Task: estimate the RPBE on rescaled r2SCAN geometries result for the Ag-Cl pair (Ag on Cu's site and Cl on Cu's site) in Cu in Fm-3m (108-site supercell, 2.82 Å apart, on lattice sites 2.53 Å apart, sharing no host neighbours) (remark: the same calculation in r2SCAN missed its lab check on indium's pairs in Cu and Ag).
Answer: binding energy (positive for attraction) 0.093 eV

Task: estimate the r2SCAN+rVV10 result for isolated Ir atom on free-standing monolayer h-BN with a four-atom hole (one N and its 3 neighbours) passivated by one H on each of its 6 rim atoms (remark: this method missed its lab check; a lower state that displaces an atom of the sheet isn't counted).
Answer: adsorption energy at the most stable site, relative to the isolated atom (positive = bound) 1.25 eV, relative energy of the deepest site (zero: Ir atom in its bulk) 6.33 eV and most favourable site energy, adatom on the perfect sheet taken as zero -0.19 eV

Task: estimate the RPBE on rescaled r2SCAN geometries result for a pair of nitrogen interstitials in cubic Ir (iridium) in Fm$\bar{3}$m, No. 225 (cell with 108 lattice sites, solute–solute distance 2.71 Å, 1 bridging host atom, both N atoms 4-fold coordinated to Ir) (remark: not checked against measurements; the interaction reaches far, so further shells and periodic images may matter).
Answer: binding energy (positive for attraction) -0.140 eV

Q: What does RPBE on r2SCAN+rVV10 geometries give for Bi single atom + V_Se(top) + V_Se(bottom), same column, in free-standing 1H-WSe$_2$ monolayer (remark: the same calculation in r2SCAN+rVV10 missed its lab check)?
A: The adsorption energy at the most stable site, relative to the isolated atom (positive = bound) is 1.48 eV, the E$_{TS}$ − E$_{free}$ atom for penetration through the sheet is 1.70 eV, the most favourable site energy, adatom on the perfect sheet taken as zero is -1.54 eV and the energy of the penetration transition state referenced to the adatom on the pristine sheet is 1.64 eV.

Task: estimate the RPBE on r2SCAN+rVV10 geometries result for a single Pt atom on free-standing 1H-MoS$_2$ monolayer with a double O_S substitution at one S column (remark: the same calculation in r2SCAN+rVV10 missed its lab check; a site away from the opening is lower).
Answer: adsorption energy at the most stable site, relative to the isolated atom (positive = bound) 1.88 eV and most favourable site energy, adatom on the perfect sheet taken as zero 0.26 eV

Q: What does RPBE on rescaled r2SCAN geometries give for Cu on one Al site paired with F displaced from the center of a second, vacant Al site in cubic Al (aluminum) in Fm$\bar{3}$m, No. 225 (108-atom host supercell) (remark: the same calculation in r2SCAN missed its lab check on indium's pairs in Cu and Ag; takes r2SCAN's k-mesh correction, which is too large for this functional; may include binding to the vacancy beside F; may not be converged with the k-mesh)?
A: The binding energy E$_b$ in the most energetically favorable arrangement identified (positive values indicate attraction) is 0.125 eV.

Task: estimate the r2SCAN+rVV10 result for single Fe atom on bicrystalline freestanding monolayer h-BN, 21.8° tilt boundary, 5-7 ring structure with B-B bonds (remark: this method missed its lab check).
Answer: adsorption energy at the most stable site, relative to the isolated atom (positive = bound) 1.20 eV, E$_{TS}$ − E$_{free}$ atom for penetration through the sheet 0.63 eV, relative energy of the deepest site (zero: Fe atom in its bulk) 3.69 eV, transition-state energy for passing through the sheet, relative to bulk Fe 5.52 eV, most favourable site energy, adatom on the perfect sheet taken as zero -0.80 eV and energy of the penetration transition state referenced to the adatom on the pristine sheet 1.03 eV

Task: estimate the rev-vdW-DF2 on r2SCAN+rVV10 geometries result for one Sn atom on free-standing nanoporous graphene with a pore made by removing one carbon hexagon, its 6 rim atoms replaced by O (remark: the same calculation in r2SCAN+rVV10 missed its lab check).
Answer: adsorption energy at the most stable site, relative to the isolated atom (positive = bound) 0.70 eV and most favourable site energy, adatom on the perfect sheet taken as zero -0.23 eV